At the N12 level, trirutile MgBi2O6 (uniaxially strained by +3% along [001], zero transverse strain) (remark: without LO-TO splitting) shows a highest optical phonon frequency at Γ of 605 cm^-1. At the HSE06 level, Mg5ZnTe6 in P-31m (+1% [0001] uniaxial strain) (remark: without LO-TO splitting) shows a highest optical phonon frequency at Γ of 291 cm^-1. At the r²SCAN level, Mg2YAu2 in I4/mmm (remark: without LO-TO splitting) shows a highest optical phonon frequency at Γ of 332 cm^-1. According to rev-vdW-DF2, AlBN2 in Pm (+2% uniaxial strain along [100]) (remark: without LO-TO splitting) has a highest optical phonon frequency at Γ of 1386 cm^-1. At the MACE-MPA-0+D3(BJ) (machine-learned potential) level, InGaS3 in Cmc2_1 (uniaxially strained by -3% along [100], zero transverse strain) (remark: without LO-TO splitting) shows a highest optical phonon frequency at Γ of 380 cm^-1. At the PBEsol level, IrNi2ZnB in P4/mmm (remark: without LO-TO splitting) shows a highest optical phonon frequency at Γ of 719 cm^-1. According to PBEsol, Ba2LaRuO6 in R-3 (uniaxially strained by +2% along [0001], zero transverse strain) (remark: not the ground state; without LO-TO splitting) has a highest optical phonon frequency at Γ of 715 cm^-1. At the HSE06 level, La2CoGa in R3m (remark: without LO-TO splitting) shows a highest optical phonon frequency at Γ of 204 cm^-1. According to PBEsol, RaTe in Fm-3m (remark: without LO-TO splitting) has a highest optical phonon frequency at Γ of 82 cm^-1. According to SevenNet-0 (machine-learned potential), Ba2ZnPb in Fm-3m (remark: without LO-TO splitting) has a highest optical phonon frequency at Γ of 57 cm^-1. At the r²SCAN level, Ga3AlSb4 in P-43m (P = 8 GPa) (remark: without LO-TO splitting) shows a highest optical phonon frequency at Γ of 366 cm^-1. At the HSE06 level, Au5Cu in P4/mmm (remark: without LO-TO splitting) shows a highest optical phonon frequency at Γ of 183 cm^-1. At the MEAM (force field) level, Ti3Pd5 in P4/mmm (-1.5% (001) biaxial strain) (remark: without LO-TO splitting) shows a highest optical phonon frequency at Γ of 261 cm^-1. According to rVV10, ZrHf2Se4Te2 in P3m1 (in the ZrPt2Se4Te2 lattice) (remark: without LO-TO splitting) has a highest optical phonon frequency at Γ of 233 cm^-1. According to PET-OMAD-S+D3(BJ) (machine-learned potential), CaMgSe2 in P4/mmm (remark: without LO-TO splitting) has a highest optical phonon frequency at Γ of 261 cm^-1. At the r²SCAN level, YFe2SiP in I4mm (remark: without LO-TO splitting) shows a highest optical phonon frequency at Γ of 433 cm^-1. At the SevenNet-l3i5 (machine-learned potential) level, BaCdPt2Ga in I-4m2 (remark: without LO-TO splitting) shows a highest optical phonon frequency at Γ of 145 cm^-1. At the PBEsol level, Sc2Au3Ag in P4mm (remark: without LO-TO splitting) shows a highest optical phonon frequency at Γ of 238 cm^-1. At the PBEsol level, CsK2Sb in Fm-3m (remark: without LO-TO splitting) shows a highest optical phonon frequency at Γ of 110 cm^-1. At the HSE06 level, InAl3N3As in Pm (P = 4 GPa) (remark: without LO-TO splitting) shows a highest optical phonon frequency at Γ of 746 cm^-1. According to LDA, SrAgSb in P-6m2 (remark: without LO-TO splitting) has a highest optical phonon frequency at Γ of 189 cm^-1. At the HSEsol level, PdAl in P2_13 (+2% (001) biaxial strain) (remark: without LO-TO splitting) shows a highest optical phonon frequency at Γ of 341 cm^-1. According to BEEF-vdW, Rb2NaKH4 in Cmmm (remark: without LO-TO splitting) has a highest optical phonon frequency at Γ of 828 cm^-1. At the PET-OMAD-S (machine-learned potential) level, Na2SnSTe2 in P3m1 (remark: without LO-TO splitting) shows a highest optical phonon frequency at Γ of 242 cm^-1.